Relaxed structures from a DFT study of gaseous Cu(nacnac)(N2); name: (N,N'-dimethyl-2,4-pentanediiminato)(dinitrogen)copper

They can include metastable forms and fragments. An ion may have rearranged or come apart. Learned potentials proposed many of the starting structures.

The neutral form of Cu(nacnac)(N2) (7 C, 1 Cu, 13 H and 4 N atoms, singlet), relaxed in ωB97X-D3(BJ):
25
pbc="F F F"
Cu 0.177 -1.645 -0.592
C -1.721 2.09 -1.27
C -0.884 0.955 -0.711
N -0.899 -0.218 -1.325
C -1.72 -0.375 -2.518
C -0.135 1.25 0.451
C 0.734 0.435 1.213
C 1.378 1.095 2.418
N 1.011 -0.831 0.948
C 1.927 -1.547 1.826
H -1.615 2.999 -0.665
H -2.787 1.815 -1.298
H -1.423 2.326 -2.304
H -1.421 0.31 -3.332
H -1.615 -1.401 -2.898
H -2.793 -0.204 -2.319
H -0.245 2.271 0.819
H 1.113 0.562 3.346
H 1.06 2.14 2.518
H 2.476 1.073 2.337
H 1.561 -1.603 2.867
H 2.045 -2.578 1.464
H 2.932 -1.09 1.853
N 0.367 -3.402 -1.227
N 0.479 -4.427 -1.599

The cation of Cu(nacnac)(N2) (7 C, 1 Cu, 13 H and 4 N atoms, charge +1, doublet), relaxed in ωB97X-D3(BJ):
25
pbc="F F F"
Cu 0.182 -1.693 -0.604
C -1.734 2.113 -1.285
C -0.909 0.971 -0.743
N -0.905 -0.197 -1.321
C -1.722 -0.384 -2.518
C -0.13 1.244 0.444
C 0.762 0.436 1.247
C 1.393 1.113 2.44
N 1.013 -0.81 0.963
C 1.926 -1.552 1.83
H -1.624 3.02 -0.679
H -2.801 1.842 -1.31
H -1.435 2.35 -2.318
H -1.416 0.31 -3.317
H -1.61 -1.411 -2.884
H -2.787 -0.203 -2.3
H -0.239 2.267 0.81
H 1.13 0.583 3.369
H 1.07 2.156 2.535
H 2.491 1.097 2.356
H 1.542 -1.595 2.862
H 2.04 -2.576 1.456
H 2.919 -1.075 1.857
N 0.369 -3.492 -1.257
N 0.475 -4.512 -1.632
